Calculated properties

DD-r²SCANH run on ordered Zn₂AsI₀.₅Br₀.₅ (space group I4̄) finished: calculated smallest direct gap = 2.577 eV
HSE06 run on Al₃P₂As (space group I4̄m2), +1.5% biaxial strain in the (001) plane, other dimensions held finished: calculated smallest direct gap = 2.610 eV, energy relative to the unstrained cell = 5.496 meV/atom, mean in-plane stress, positive in tension = 2.748 GPa
HISS+SOC run on Be₂PbZnTe₄ (space group P3m1) finished: calculated smallest direct gap = 1.377 eV
rVV10 run on AtCl₃ (space group Cmc2₁), +3.6% shear strain between [100] and [001] (remark: doubtful: it relaxed to a cell whose proportions differ from the given one's by over 8%) finished: calculated smallest direct gap = 1.113 eV
mBEEF run on LuScIn2N4 (space group P2/m) finished: calculated smallest direct gap = 2.455 eV
HSE06 run on Ge5Si3 (space group R3m), -1.2% uniaxial strain along [11-20] finished: calculated smallest direct gap = 1.344 eV, energy relative to the unstrained cell = 1.547 meV/atom, uniaxial stress, positive in tension = -1.910 GPa
DD-r²SCANH+SOC run on SrMg₂Ti₂O₇ (space group Imm2), at 8 GPa finished: calculated smallest direct gap = 5.064 eV
HSE06 run on Rb2AuI (space group R-3m) finished: calculated smallest direct gap = 3.525 eV
HSE06 run on lanthanum oxyselenide (La₂O₂Se) (space group P3̄m1), at 1 GPa finished: calculated smallest direct gap = 3.672 eV
r²SCAN+SOC run on ordered Rb₂NaP₀.₅As₀.₅ (space group P6̄m2), on the lattice of K4Na2PAs finished: calculated smallest direct gap = 0.768 eV
B3LYP run on ordered AlP₀.₄As₀.₄Sb₀.₂ (space group I4̄m2) finished: calculated smallest direct gap = 2.301 eV
GW (G0W0 from HSE06) run on MgAl2TiO6 (space group R3) finished: calculated smallest direct gap = 6.558 eV
HISS run on ordered Mg₀.₅Cd₀.₂₅Zn₀.₂₅O (space group Cm), -0.5% biaxial strain in the (001) plane finished: calculated smallest direct gap = 3.836 eV
PBEsol run on BeAg₂TiSe₄ (space group I4̄) finished: calculated smallest direct gap = 1.312 eV
r²SCAN run on LuAlTa₂O₈ (space group Cmmm) finished: calculated smallest direct gap = 2.965 eV
HSE06 run on Sc₆YBiO₁₂ (space group R3̄) finished: calculated smallest direct gap = 4.084 eV
HSE06 run on ordered Mg₀.₅Cd₀.₅S₀.₅Se₀.₅ (space group R3m), -2.25% biaxial strain in the (0001) plane, other dimensions held finished: calculated smallest direct gap = 2.369 eV, energy relative to the unstrained cell = 11.26 meV/atom, mean in-plane stress, positive in tension = -3.058 GPa
vdW-DF run on sinoite (disilicon dinitride oxide), +4.5% biaxial strain in the (001) plane finished: calculated smallest direct gap = 4.721 eV
evGW@r²SCAN run on RuTeSe (space group Pmn21) finished: calculated smallest direct gap = 1.242 eV
HSE06 run on Rb₃Tl₂InO₆ (space group C2/m), on the lattice of Cs3Tl2InO6 finished: calculated smallest direct gap = 2.095 eV
HSE06 run on In₄Ga₂P₃As₃ (space group Pmm2), on the lattice of In4Ga2P3Sb3 finished: calculated smallest direct gap = 0.240 eV
LMBJ run on seleninyl difluoride (SeOF₂) (space group P1), at 3 GPa finished: calculated smallest direct gap = 5.216 eV
vdW-DF-C09 run on KScPo2 (space group P63/mmc) finished: calculated smallest direct gap = 1.044 eV
MS0 run on Ga₂Al₂BP₅ (space group R3m) finished: calculated smallest direct gap = 1.585 eV